## Al(111) bonded to Al-terminated γ-LiAlO2-type LiAlO₂(101)
r²SCAN+rVV10 results
remark: this method failed a lab check: a work of adhesion's change between two substrates
work of separation: 1.60 J/m²
work of adhesion (at most twice the metal's surface energy): 1.60 J/m²
contact angle: 56.4 degrees

## Pnnm FeAs2(101) on I4/mmm Sr3Ti2O7(001)
r²SCAN+rVV10 results
work of separation: 0.785 J/m²
shortest distance across: 1.93 Å
interface dipole: 3.25 eV

## P213 RhSi(110) on Fm-3m Cu(111), fit 2
r²SCAN+rVV10 results
work of separation: 2.96 J/m²
shortest distance across: 2.22 Å
contact potential: 0.159 eV

## Ru(0001) bonded to rutile-type SnO₂(101)
r²SCAN+rVV10 results
remark: this method failed a lab check: a work of adhesion's change between two substrates
work of separation: 2.44 J/m²
work of adhesion (at most twice the metal's surface energy): 2.44 J/m²
contact angle: 104 degrees

## orthorhombic InBr(010) covered by hexagonal La(0001)
r²SCAN+rVV10 results
remark: this method failed a lab check: work of separation
work of separation: 1.43 J/m²

## rhombohedral Al₄C₃(0001) covered by cubic CaO(100)
r²SCAN+rVV10 results
work of separation: 0.760 J/m²
shortest distance across: 1.96 Å
interface dipole: -1.37 eV

## cubic ScN(100) covered by orthorhombic AuSn₄(010)
r²SCAN+rVV10 results
remark: this method failed a lab check: work of separation
work of separation: 0.927 J/m²

## Fd-3m TiW(100) [bcc (100)] on C2/m MgV2O6(001)
r²SCAN+rVV10 results
remark: this method failed a lab check: work of separation
work of separation: 2.72 J/m²

## tetragonal Ta₂Se(001) covered by tetragonal Nb₄N₅(001)
r²SCAN+rVV10 results
work of separation: 0.740 J/m²
shortest distance across: 3.07 Å
contact potential: -0.698 eV

## cubic GaAs(110) covered by tetragonal Ba₂CaWO₆(112)
r²SCAN+rVV10 results
work of separation: 0.940 J/m²
shortest distance across: 1.88 Å
interface dipole: -0.775 eV

## hexagonal K₃Bi(0001) covered by hexagonal Ba₄Ta₂O₉(0001)
r²SCAN+rVV10 results
work of separation: 1.00 J/m²
shortest distance across: 2.64 Å
interface dipole: -0.584 eV

## orthorhombic Cu₂GeTe₃(010) covered by α-Ga(111)
r²SCAN+rVV10 results
work of separation: 0.904 J/m²
shortest distance across: 2.47 Å
contact potential: -0.309 eV